Calculated properties

PBE gives a neutral interstitial H atom in rhombohedral Ga₃Li (R3̄m) (under -1.6% of biaxial strain in the (111) plane, 36-atom cell) a DOS within ~0.4 eV of E_F of 0.328 states/eV per atom. PBE+D3(BJ) predicts that the (112̄0) face of wurtzite CdTe (13.8 Å film) has an ionization potential of 5.31 eV. As measured, CdTe (phase not stated) has an ionisation energy of 5.78 eV (photothreshold). PBEsol predicts that the (001) surface of PdNiSi2 (P21/m) (11.7 Å film) has a specific surface energy of 1.93 J m-2. MACE-MPA-0 (machine-learned potential) predicts that rhombohedral TaSiC₂ (R3m) has a Hill shear modulus of 54.73 GPa, a VRH Young's modulus of 148.0 GPa, a C11 of 265.7 GPa, a C12 of 130.7 GPa, a C13 of 121.1 GPa and a C33 of 226.6 GPa. PBEsol gives the (101̄0) face of trigonal Co₂Cu (P3̄m1) (10.7 Å film) an average nearest-neighbor distance ⟨d_NN⟩ of 2.392 Å, a vertical distance between the film's topmost and bottommost nuclei of 9.652 Å and a minimum interatomic distance of 2.329 Å. PET-MAD-S 1.6 (machine-learned potential) gives trigonal Cd₃Hg₃S₃TeSe₂ (P31m) a cell volume per atom of 28.5 Å^3/atom. PBE predicts that a (110) thin film of NiAl (about 12 Å thick, with Fe for the outermost Al) has a work function of 4.68 eV. PBE gives the (001) surface of HfGe2 (Cmcm) (9.4 Å film) (remark: doubtful: it includes the strain energy of another functional's geometry) a specific surface energy of 1.08 J m-2. LDA gives a sheet of HfZrSe4 (C2/m) (1 layer) a calculated lowest direct bandgap of 0.321 eV. PBEsol predicts that the (1 1 0) face of orthorhombic ordered Mg₀.₅CdZn₀.₅SO (Amm2) (8.7 Å film) has an ionization potential of 5.59 eV. PBEsol predicts that rhombohedral In₂CTe (R3m) has a lattice parameter a of 3.947 Å, a lattice constant c of 21.68 Å, a crystallographic density D_x of 6.287 g cm⁻³, an average nearest-neighbor distance ⟨d_NN⟩ of 2.362 Å and a minimum interatomic distance of 2.173 Å. PBE+D3(BJ) gives N replacing S (site 7 of 7) in monoclinic ordered SnS₁.₇₅Se₀.₂₅ (Pm) (1 in 14) (remark: doubtful) a calculated width of the largest electronic gap close to E_F of 0.211 eV. PBE gives a (001) thin film of Ta₃N₅ (about 10 Å thick) an electron affinity of 3.47 eV. PBE gives an ultrathin sheet of SiP an electron affinity of 3.93 eV. LDA predicts that the (0 0 1) face of rocksalt ZrN (Fm3̄m) (20.5 Å film) has a work function of 2.69 eV. In experiments on ZrN (Fm-3m), the work function is 3.9 eV. PBEsol predicts that a (110) thin film of CdSe (about 8 Å thick, with S for the outermost Se) has an ionization potential of 5.26 eV. PBEsol+D3(BJ) gives Al3GaAs4 (P-43m) a cell volume per atom of 22.6 Å^3/atom. SevenNet-l3i5 (machine-learned potential) gives a neutral interstitial F atom in rutile (TiO₂) (24-atom cell, O-rich) a formation energy of 0.68 eV. rev-vdW-DF2 gives the (112̄0) face of trigonal Pb₃S₂Se (P3̄m1) (4.2 Å film) (remark: doubtful: it includes the strain energy of another functional's geometry) a specific surface energy of 0.35 J m-2. HSE06@PBE predicts that orthorhombic Rb₂Al₂As₂O₇ (Imm2) has a calculated energy gap of 4.77 eV. PET-MAD-S 1.6 (machine-learned potential) gives TiNbC (P3m1) a lowest q = 0 optical phonon frequency ν_opt (minus sign if imaginary) of 195.6 cm^-1. r2SCAN gives the (001) surface of Ti4VCN4 (Immm) (22.3 Å film) a work function of 3.24 eV. PBEsol predicts that the (1 1 0) face of tetragonal LiGe (I4₁/a) (3.5 Å film) has a work function of 3.35 eV. AM05 gives trigonal InBNSb (P3m1) (under -1.2% of biaxial strain in the (0001) plane (on the ordered crystal's own axes)) a DOS within ~0.4 eV of E_F of 0.149 states/eV per atom.